First-principles data

Compound	Symmetry	System	Functional	Remark	Result
rutile TiO2	P42/mnm	Ni on Ti's site, charge -2, spin 1, about D2h symmetry, nucleus: Ti with 6 O at 1.87 to 2.01 Å, 2.9 Å from the atom with the most spin, mean of 2 alike	DD-PBE0 on HSE06 geometries	not checked against measurements	⁴⁷Ti QCC 20.4 MHz
antiferrodistortive SrTiO₃	-	vanadium substituting for Ti, charge -1, spin 1, about C1 symmetry, nucleus: Ti with 6 O at 1.85 to 2.04 Å, 3.87 Å from the atom with the most spin	hybrid DFT (HSE06)	not checked against measurements; some of the distortion may be the host's own	⁴⁷Ti QCC -17.8 MHz; EFG asymmetry parameter η 0.22
m-HfO₂	-	In_Hf-Ti_Hf complex, charge 0, spin 1/2, about C1 symmetry, nucleus: Ti with 7 O at 1.89 to 2.27 Å, part of the defect, 2.05 Å from the atom with the most spin	hybrid DFT (HSE06)	not checked against measurements; a lower, rearranged state exists	⁴⁷Ti QCC 11.6 MHz; EFG asymmetry parameter η 0.64
AlN	-	Ti_Al-Hᵢ complex, charge -2, spin 1, about Cs symmetry, nucleus: Ti with 1 H at 1.76 Å and 4 N at 2.11 to 2.19 Å, part of the defect and with the most spin	hybrid DFT (HSE06)	not checked against measurements	⁴⁷Ti QCC -35.7 MHz; EFG asymmetry parameter η 0.36